[r²SCAN] RbK3O2 (P4/nmm): density ρ = 2.88 g cm⁻³, E_compound − E_competing phases = 7 meV per atom, cohesion energy = 2.63 eV per atom
[PBE] KIO4 (I41/a): density ρ = 3.41 g cm⁻³, E_compound − E_competing phases = 91 meV per atom, cohesion energy = 3.12 eV per atom [measured: density = 3.618 g/cm³ (tetragonal, H0_4)]
[r²SCAN] YPt2Sn (P6_3/mmc): density ρ = 12.31 g cm⁻³, E_compound − E_competing phases = -44 meV per atom, cohesion energy = 5.77 eV per atom, DOS(EF) = 0.44 per eV per atom
[r²SCAN+rVV10] PdPtSnO6 (R3): density ρ = 8.08 g cm⁻³, E_compound − E_competing phases = 104 meV per atom, cohesion energy = 4.40 eV per atom
[PBE] RbHfNF2 (I4/mmm): density ρ = 6.41 g cm⁻³, E_compound − E_competing phases = 224 meV per atom, cohesion energy = 5.36 eV per atom
[rev-vdW-DF2] PrOI (P4/nmm): density ρ = 6.09 g cm⁻³, E_compound − E_competing phases = -146 meV per atom
[r²SCAN+rVV10] Cs2ReF6 (P-3m1): density ρ = 5.74 g cm⁻³, E_compound − E_competing phases = -73 meV per atom, cohesion energy = 4.49 eV per atom
[r²SCAN] Er3NiGa3Si2 (P-62m): density ρ = 8.44 g cm⁻³, E_compound − E_competing phases = 69 meV per atom, DOS(EF) = 0.40 per eV per atom
[PBE] Ba2InO3Cl (P4/nmm): density ρ = 5.65 g cm⁻³, E_compound − E_competing phases = -27 meV per atom, cohesion energy = 4.70 eV per atom
[r²SCAN+rVV10] Cs2MnTe2 (Ibam): density ρ = 4.47 g cm⁻³, E_compound − E_competing phases = -33 meV per atom, cohesion energy = 3.12 eV per atom
[PBE] U3TiSb5 (P6_3/mcm): density ρ = 10.24 g cm⁻³, E_compound − E_competing phases = -77 meV per atom, cohesion energy = 4.57 eV per atom, DOS(EF) = 1.89 per eV per atom
[r²SCAN+U] Tl3FeF6 (P21/c): density ρ = 7.08 g cm⁻³, E_compound − E_competing phases = -20 meV per atom
[r²SCAN] LiThIrSn (F-43m): density ρ = 10.49 g cm⁻³, cohesion energy = 4.78 eV per atom, DOS(EF) = 0.572 per eV per atom
[PBE] Na2PtO3 (C2/c): density ρ = 6.93 g cm⁻³, E_compound − E_competing phases = 145 meV per atom, cohesion energy = 3.86 eV per atom
[r²SCAN] AlF3 (P6/mmm): density ρ = 2.78 g cm⁻³, E_compound − E_competing phases = 10 meV per atom, cohesion energy = 5.42 eV per atom [measured: AlF3 (R-3c): cohesive energy = 2067.5 kJ/mol (298 K, enthalpy of atomisation at 298.15 K); AlF3 (trigonal, R-3c): density = 3.1 g/cm³]
[r²SCAN] RbNa2AuO2 (Pnnm): density ρ = 5.31 g cm⁻³, E_compound − E_competing phases = -19 meV per atom, cohesion energy = 3.19 eV per atom
[r²SCAN+rVV10] CaCdGe (P-62m): density ρ = 5.51 g cm⁻³, E_compound − E_competing phases = -70 meV per atom, cohesion energy = 3.12 eV per atom, DOS(EF) = 0.041 per eV per atom
[r²SCAN] CsBiHf2O6 (Pmc2_1): density ρ = 8.87 g cm⁻³, E_compound − E_competing phases = 41 meV per atom, cohesion energy = 6.10 eV per atom
[r²SCAN+rVV10] Na2ZnSiS4 (Pc): density ρ = 2.59 g cm⁻³, E_compound − E_competing phases = 29 meV per atom, cohesion energy = 3.74 eV per atom
[r²SCAN] SrSc2ThO6 (I-42m): density ρ = 6.40 g cm⁻³, E_compound − E_competing phases = 95 meV per atom, cohesion energy = 7.00 eV per atom
[r²SCAN] Lu3BiO6 (Ibca): density ρ = 9.38 g cm⁻³, E_compound − E_competing phases = 49 meV per atom, cohesion energy = 6.40 eV per atom
[r²SCAN+rVV10] CaTiFe4P4 (Amm2): density ρ = 5.19 g cm⁻³, cohesion energy = 4.74 eV per atom, DOS(EF) = 0.406 per eV per atom
[r²SCAN] Ag2Nb4O11 (Cm): density ρ = 5.65 g cm⁻³, E_compound − E_competing phases = 19 meV per atom, cohesion energy = 6.09 eV per atom
[r²SCAN] LiN3 (C2/m): density ρ = 1.90 g cm⁻³, cohesion energy = 4.15 eV per atom [measured: density = 1.83 g/cm³ (monoclinic)]